Computed values

the orthorhombic gold indium antimonide Au3In4Sb2(010) surface [#71] (4.7 Å thin film) was studied in DFT (r2SCAN), where its mean distance to the nearest neighbour equals 2.788 Å, its distance between the film's outermost nuclei equals 4.369 Å and its shortest distance between two atoms equals 2.714 Å.
Within DFT (r2SCAN), the tetragonal barium nickel gold phosphide BaNiAuP(101) surface [#129] (3.7 Å thin film) is found to have a mean distance to the nearest neighbour of 2.536 Å, a distance between the film's outermost nuclei of 2.963 Å and a shortest distance between two atoms of 2.142 Å.
Within DFT (r2SCAN), the tetragonal strontium ruthenium germanide SrRu2Ge2(101) surface [#139] (7.9 Å thin film) is found to have a mean distance to the nearest neighbour of 2.514 Å, a distance between the film's outermost nuclei of 6.852 Å and a shortest distance between two atoms of 2.321 Å.
Within hybrid DFT (HSE06), the monoclinic yttrium scandium aluminum oxide Y2ScAlO6(010) surface [#14] (5.5 Å thin film) is found to have a mean distance to the nearest neighbour of 1.939 Å, a distance between the film's outermost nuclei of 4.612 Å and a shortest distance between two atoms of 1.800 Å.
Within DFT (r2SCAN), the (010) surface of Pt2Cu13 [P-1] (10.7 Å film) is found to have a mean distance to the nearest neighbour of 2.479 Å, a distance between the film's outermost nuclei of 10.07 Å and a shortest distance between two atoms of 2.407 Å.
Within DFT (r2SCAN), the (010) surface of In2Ga3N3As2 [Cm] (5.4 Å film) is found to have a mean distance to the nearest neighbour of 2.056 Å, a distance between the film's outermost nuclei of 4.904 Å and a shortest distance between two atoms of 1.852 Å.
Within DFT (r2SCAN), the tetragonal Ti-V-Al compound TiVAl2(110) surface [#123] (9.6 Å thin film) is found to have a mean distance to the nearest neighbour of 2.676 Å, a distance between the film's outermost nuclei of 7.765 Å and a shortest distance between two atoms of 2.591 Å.
Within DFT (PBEsol), the (11-20) surface of Mn2ZnC [R3m] (5.6 Å film) is found to have a mean distance to the nearest neighbour of 2.028 Å, a distance between the film's outermost nuclei of 4.262 Å and a shortest distance between two atoms of 1.845 Å.
The (11-20) surface of InGeTe2 [R-3m] (6.4 Å film) was studied in DFT (r2SCAN), where its mean distance to the nearest neighbour equals 2.943 Å, its distance between the film's outermost nuclei equals 4.499 Å and its shortest distance between two atoms equals 2.795 Å.
the trigonal tungsten aluminum nitride WAlN2(11-20) surface [#156] (6.0 Å thin film) was studied in DFT (r2SCAN), where its mean distance to the nearest neighbour equals 1.871 Å, its distance between the film's outermost nuclei equals 4.736 Å and its shortest distance between two atoms equals 1.765 Å.
the hexagonal cadmium oxide CdO(0001) surface [#176] (7.4 Å thin film) was studied in hybrid DFT (HSE06), where its mean distance to the nearest neighbour equals 2.095 Å, its distance between the film's outermost nuclei equals 5.611 Å and its shortest distance between two atoms equals 2.068 Å.
The (001) surface of PdAuBi4 [P21/c] (10.2 Å film) was studied in DFT (r2SCAN), where its mean distance to the nearest neighbour equals 2.754 Å, its distance between the film's outermost nuclei equals 8.149 Å and its shortest distance between two atoms equals 2.721 Å.